| Compound | Symmetry | System | Method | Cell volume per atom [Å3/atom] |
|---|---|---|---|---|
| Ba$_{3}$Mg$_{3}$AsN$_{2}$H$_{3}$ | R3 | - | r2SCAN meta-GGA | 18.9 |
| In$_{2}$AlP$_{2}$As | Cm | at 1 GPa | GGA-PBEsol | 24.1 |
| MgGaAlSe2STe | P1 | - | PBEsol+D3 | 25.2 |
| InGa$_{2}$N$_{2}$As | Imm2 | -0.75% biaxial strain in the (001) plane | DFT-LDA | 15.6 |
| SrTaO$_{3}$ | Imma | - | HSEsol | 12.7 |
| Nb$_{2}$TiAu$_{2}$ | I4/mmm | - | LAK | 18.4 |
| MgZn$_{7}$O$_{8}$ | P3m1 | +3% biaxial strain in the (0001) plane | GGA-PBEsol | 12.1 |
| Sr$_{2}$NH | R3m | - | GGA-PBEsol | 19.3 |